DFT results

PET-MAD-S 1.6 (machine-learned potential) gives Al3PAs2 [I-4m2, No. 119] (-1% (001) biaxial strain) a strain energy per atom of 1.562 meV atom⁻¹ and an avg. in-plane stress (+ = tension) of -1.146 GPa.
r²SCAN+rVV10 gives lead(II) oxide [I4/m, No. 87] (+2.4% shear, axes [100] and [001]) a strain energy per atom of 0.049 meV atom⁻¹ and a shear stress component of 0.029 GPa.
vdW-DF2 predicts that B2NP [P-4m2] (+2.4% biaxial strain in the (110) plane) has a strain energy per atom of 15.66 meV atom⁻¹ and an avg. in-plane stress (+ = tension) of 11.29 GPa.
r²SCAN gives BaAl2O4 [Ama2] (+1% biaxial strain in the (001) plane) a strain energy per atom of 1.807 meV atom⁻¹ and an avg. in-plane stress (+ = tension) of 1.930 GPa.
DFT-LDA gives Al3BN2P2 [P-4m2] (+2.4% biaxial strain in the (001) plane, other dimensions held) a strain energy per atom of 15.22 meV atom⁻¹ and an avg. in-plane stress (+ = tension) of 7.738 GPa.
rVV10 gives 1T-platinum disulfide [P-3m1, No. 164] (+3% biaxial strain in (10-10), no Poisson relaxation) a strain energy per atom of 14.15 meV atom⁻¹ and an avg. in-plane stress (+ = tension) of 3.665 GPa.
GFN1-xTB (tight binding) gives ordered Ge0.75Si0.25 [R3m, No. 160] (-1% (0001) biaxial strain) a strain energy per atom of 2.258 meV atom⁻¹ and an avg. in-plane stress (+ = tension) of -1.536 GPa.
MACE-MPA-0 (machine-learned potential) gives MoCs2O2S2 [C2/c, No. 15] (-3.6% (001) biaxial strain) a strain energy per atom of 6.752 meV atom⁻¹ and an avg. in-plane stress (+ = tension) of -1.025 GPa.
PET-OMat-S (machine-learned potential) predicts that strontium thioaluminate [I422, No. 97] (+0.8% (110) biaxial strain) has a strain energy per atom of 0.851 meV atom⁻¹ and an avg. in-plane stress (+ = tension) of 0.698 GPa.
DFT-LDA predicts that YClBr2 [C2/m, No. 12] (+2.25% biaxial strain in (001), no Poisson relaxation) has a strain energy per atom of 3.575 meV atom⁻¹ and an avg. in-plane stress (+ = tension) of 0.780 GPa.
r²SCAN predicts that NbSrNO2 [P4mm, No. 99] (+1.5% shear, axes [100] and [001]) has a strain energy per atom of 0.689 meV atom⁻¹ and a shear stress component of 1.047 GPa.
r²SCAN gives AlGa5P2As4 [R3, No. 146] (under uniaxial strain of +3.6% in the [1-100] direction, other dimensions fixed) a strain energy per atom of 12.40 meV atom⁻¹ and a uniaxial stress (+ tensile, − compressive) of 4.860 GPa.
PBEsol+U predicts that Zn3MgNa2K2P4 [Fmm2, No. 42] (uniaxially strained by +1% along [100]) has a strain energy per atom of 0.456 meV atom⁻¹ and a uniaxial stress (+ tensile, − compressive) of 0.758 GPa.
r²SCAN+D3(BJ) gives Au2N2C2SO [Pm] (+1% biaxial strain in the (001) plane) a strain energy per atom of 0.194 meV atom⁻¹ and an avg. in-plane stress (+ = tension) of 0.170 GPa.
GFN1-xTB (tight binding) predicts that silicon-III (under uniaxial strain of +3% in the [001] direction, other dimensions fixed) has a strain energy per atom of 7.059 meV atom⁻¹ and a uniaxial stress (+ tensile, − compressive) of 3.669 GPa.
PET-OMat-S (machine-learned potential) gives Na2K2OSe [P4mm, No. 99] (+0.8% (100) biaxial strain) a strain energy per atom of 0.497 meV atom⁻¹ and an avg. in-plane stress (+ = tension) of 0.414 GPa.
r²SCAN predicts that tetragonal silicon disulfide [I-42d, No. 122] (+0.8% (100) biaxial strain) has a strain energy per atom of 0.626 meV atom⁻¹ and an avg. in-plane stress (+ = tension) of 0.625 GPa.
DFT-LDA gives ordered Sc0.5In0.5N [R-3m, No. 166] (+0.8% (0001) biaxial strain) a strain energy per atom of 2.117 meV atom⁻¹ and an avg. in-plane stress (+ = tension) of 3.581 GPa.
PET-MAD-S 1.6 (machine-learned potential) gives trigonal barium disilicide [P-3m1, No. 164] (+5.4% shear, axes [0001] and [1-100]) a strain energy per atom of 11.38 meV atom⁻¹ and a shear stress component of 2.539 GPa.
DFT-LDA predicts that 10H-silicon carbide [P3m1, No. 156] (under uniaxial strain of +1% in the [0001] direction, other dimensions fixed) has a strain energy per atom of 1.745 meV atom⁻¹ and a uniaxial stress (+ tensile, − compressive) of 5.497 GPa.
PET-MAD-S 1.6 (machine-learned potential) gives the Cr-Co compound Cr2Co [Fd-3m, No. 227] (-1% (111) biaxial strain) a strain energy per atom of 2.974 meV atom⁻¹ and an avg. in-plane stress (+ = tension) of -4.270 GPa.
r²SCAN gives ordered Ge0.25Si0.75 [R3m, No. 160] (-0.8% (0001) biaxial strain) a strain energy per atom of 1.903 meV atom⁻¹ and an avg. in-plane stress (+ = tension) of -1.822 GPa.
MACE-MPA-0+D3(BJ) (machine-learned potential) predicts that AlRhF6 [R-3] (+3% uniaxial strain along [1-100], other dimensions held) has a strain energy per atom of 2.497 meV atom⁻¹ and a uniaxial stress (+ tensile, − compressive) of 2.265 GPa.
r²SCAN predicts that 3R-CuYO2 (-1% (11-20) biaxial strain) has a strain energy per atom of 2.560 meV atom⁻¹ and an avg. in-plane stress (+ = tension) of -2.696 GPa.